Simulation summary

According to r2SCAN meta-GGA, tetragonal Ba2 Ga4 In1 Pd3 in P-4m2 has a mean Bader effective charge QB of Ba of 1.25 e, a mean Bader effective charge QB of Pd of -0.87 e, a mean Bader effective charge QB of In of -0.04 e and a mean Bader effective charge QB of Ga of 0.04 e. At the r2SCAN meta-GGA level, Ti4Mn3Ga in P4/mmm shows a mean Bader effective charge QB of Ti of 1.13 e, a mean Bader effective charge QB of Mn of -1.15 e and a mean Bader effective charge QB of Ga of -1.08 e. According to r2SCAN meta-GGA, orthorhombic ordered Hf0.2Zr0.8 in Imma has a mean Bader effective charge QB of Hf of -0.16 e and a mean Bader effective charge QB of Zr of 0.04 e. According to r2SCAN meta-GGA, tetragonal Ca2 Ni1 Ru1 Si2 in P-4m2 has a mean Bader effective charge QB of Ca of 1.31 e, a mean Bader effective charge QB of Ni of -0.44 e, a mean Bader effective charge QB of Ru of -1.18 e and a mean Bader effective charge QB of Si of -0.50 e. According to r2SCAN meta-GGA, trigonal Ac1 Ba1 P2 Pd2 in P-3m1 has a mean Bader effective charge QB of Ba of 1.32 e, a mean Bader effective charge QB of Ac of 1.84 e, a mean Bader effective charge QB of Pd of -0.54 e and a mean Bader effective charge QB of P of -1.04 e. At the r2SCAN+rVV10 level, Ta2VTe6 in C2/m shows a mean Bader effective charge QB of Ta of 1.39 e, a mean Bader effective charge QB of V of 1.09 e and a mean Bader effective charge QB of Te of -0.65 e. At the r2SCAN meta-GGA level, tetragonal Au6 Cr1 Zn1 in P4/mmm shows a mean Bader effective charge QB of Cr of 1.00 e, a mean Bader effective charge QB of Au of -0.28 e and a mean Bader effective charge QB of Zn of 0.69 e. According to r2SCAN meta-GGA, tetragonal Cr3 Pt1 V4 in P4/mmm has a mean Bader effective charge QB of V of 0.69 e, a mean Bader effective charge QB of Cr of -0.22 e and a mean Bader effective charge QB of Pt of -2.09 e. At the r2SCAN meta-GGA level, Na2SnF6 in P42/mnm shows a mean Bader effective charge QB of Na of 0.91 e, a mean Bader effective charge QB of Sn of 2.84 e and a mean Bader effective charge QB of F of -0.78 e. At the r2SCAN+rVV10 level, monoclinic C10H8Br4Cu2S8 in P2_1/c shows a mean Bader effective charge QB of Cu of 0.57 e, a mean Bader effective charge QB of C of -0.24 e, a mean Bader effective charge QB of H of 0.10 e, a mean Bader effective charge QB of S of 0.36 e and a mean Bader effective charge QB of Br of -0.60 e. According to r2SCAN meta-GGA, trigonal Fe2 Zn1 in P-3m1 has a mean Bader effective charge QB of Fe of 0.00 e and a mean Bader effective charge QB of Zn of -0.01 e. At the r2SCAN meta-GGA level, Ca2Rh3Si in R-3m shows a mean Bader effective charge QB of Ca of 1.31 e, a mean Bader effective charge QB of Rh of -0.91 e and a mean Bader effective charge QB of Si of 0.12 e. At the r2SCAN meta-GGA level, BaPbBr2F2 in P4mm shows a mean Bader effective charge QB of Ba of 1.64 e, a mean Bader effective charge QB of Pb of 1.47 e, a mean Bader effective charge QB of Br of -0.72 e and a mean Bader effective charge QB of F of -0.83 e. At the r2SCAN+rVV10 level, triclinic C10H14AuF3N5O2P in P-1 shows a mean Bader effective charge QB of F of -0.68 e. According to r2SCAN meta-GGA, Tl2Cr2GeS6 in C2/m has a mean Bader effective charge QB of Tl of 0.64 e, a mean Bader effective charge QB of Cr of 1.42 e, a mean Bader effective charge QB of Ge of 1.42 e and a mean Bader effective charge QB of S of -0.92 e. According to r2SCAN meta-GGA, orthorhombic Mo1 Si1 in Cmcm has a mean Bader effective charge QB of Mo of 0.27 e and a mean Bader effective charge QB of Si of -0.27 e. According to r2SCAN+rVV10, tetragonal As2 Ba4 Sb1 in I-42d has a mean Bader effective charge QB of Ba of 1.26 e, a mean Bader effective charge QB of Sb of -1.62 e and a mean Bader effective charge QB of As of -1.71 e. According to r2SCAN meta-GGA, cubic B6 Cs2 H24 Li1 Y1 in Fm-3 has a mean Bader effective charge QB of Cs of 0.90 e, a mean Bader effective charge QB of Li of 0.93 e, a mean Bader effective charge QB of Y of 2.13 e, a mean Bader effective charge QB of B of 1.81 e and a mean Bader effective charge QB of H of -0.65 e. According to r2SCAN meta-GGA, orthorhombic Ag5 Y6 Zn1 in Cmmm has a mean Bader effective charge QB of Y of 1.58 e, a mean Bader effective charge QB of Ag of -1.61 e and a mean Bader effective charge QB of Zn of -1.41 e. According to r2SCAN meta-GGA, rhombohedral Bi1 C1 Y2 in R-3m has a mean Bader effective charge QB of Y of 1.71 e, a mean Bader effective charge QB of C of -2.34 e and a mean Bader effective charge QB of Bi of -1.08 e. At the r2SCAN meta-GGA level, orthorhombic Cu2 Pd8 Se1 in Immm shows a mean Bader effective charge QB of Pd of -0.07 e, a mean Bader effective charge QB of Cu of 0.27 e and a mean Bader effective charge QB of Se of 0.01 e. At the r2SCAN meta-GGA level, tetragonal Cu1 Ru2 Zr3 in P4/mmm shows a mean Bader effective charge QB of Zr of 1.48 e, a mean Bader effective charge QB of Ru of -1.61 e and a mean Bader effective charge QB of Cu of -1.20 e. At the r2SCAN meta-GGA level, monoclinic Cd2 O14 P4 Si1 in C2/c shows a mean Bader effective charge QB of Cd of 1.47 e, a mean Bader effective charge QB of Si of 3.38 e, a mean Bader effective charge QB of P of 3.89 e and a mean Bader effective charge QB of O of -1.56 e. At the r2SCAN+U level, monoclinic As2 Ni1 O7 Zn1 in P2_1/c shows a mean Bader effective charge QB of Zn of 1.46 e, a mean Bader effective charge QB of Ni of 1.42 e, a mean Bader effective charge QB of As of 2.87 e and a mean Bader effective charge QB of O of -1.23 e. At the r2SCAN meta-GGA level, CeMgPa2O8 in I-4m2 shows a mean Bader effective charge QB of Ce of 2.40 e, a mean Bader effective charge QB of Mg of 1.80 e, a mean Bader effective charge QB of Pa of 2.98 e and a mean Bader effective charge QB of O of -1.27 e. At the r2SCAN meta-GGA level, Ca3SF3 in R-3 shows a mean Bader effective charge QB of Ca of 1.54 e, a mean Bader effective charge QB of S of -1.52 e and a mean Bader effective charge QB of F of -0.88 e. At the r2SCAN meta-GGA level, rhombohedral ordered ScSe0.5S0.5 in R-3m shows a mean Bader effective charge QB of Sc of 1.60 e, a mean Bader effective charge QB of Se of -1.45 e and a mean Bader effective charge QB of S of -1.75 e. According to r2SCAN meta-GGA, tetragonal Cu4 Pt1 Sc5 in P4/mmm has a mean Bader effective charge QB of Sc of 1.53 e, a mean Bader effective charge QB of Pt of -1.84 e and a mean Bader effective charge QB of Cu of -1.46 e. According to r2SCAN meta-GGA, tetragonal ordered BaMg0.5Zn3.5 in P-4m2 has a mean Bader effective charge QB of Ba of 1.20 e, a mean Bader effective charge QB of Mg of 1.30 e and a mean Bader effective charge QB of Zn of -0.53 e. According to r2SCAN meta-GGA, tetragonal B1 Ga1 Nb4 in P4/mcc has a mean Bader effective charge QB of Nb of 0.61 e, a mean Bader effective charge QB of Ga of -0.95 e and a mean Bader effective charge QB of B of -1.48 e. According to r2SCAN meta-GGA, Y4HfP5 in I4/mmm has a mean Bader effective charge QB of Y of 1.82 e, a mean Bader effective charge QB of Hf of 1.92 e and a mean Bader effective charge QB of P of -1.84 e. At the r2SCAN meta-GGA level, MgBe2H6 in Ibam shows a mean Bader effective charge QB of Mg of 1.68 e, a mean Bader effective charge QB of Be of 1.65 e and a mean Bader effective charge QB of H of -0.83 e.